DFT results

pristine CoSi2(111) terminated by a complete Si–Co–Si triple layer, As atom (bonded to 3 H, and to Co of the surface) of intact adsorbed AsH3, adsorbed at a surface density of 0.91 × 10¹⁴ per cm²
functional: r2SCAN+rVV10
internuclear distance of the arsenic-hydrogen bond: 1.51 Å
As–Co(surf) bond length: 2.29 Å
perpendicular height above the outermost heavy atom of the adsorbate-free substrate: 1.9 Å

TiN(100) (clean surface), As atom (bonded to 3 H, and to Ti of the surface) of intact adsorbed AsH3, adsorbed at a surface density of 0.86 × 10¹⁴ per cm²
functional: r2SCAN+rVV10
internuclear distance of the arsenic-hydrogen bond: 1.51 Å
As–Ti(surf) bond length: 2.76 Å
perpendicular height above the outermost heavy atom of the adsorbate-free substrate: 2.7 Å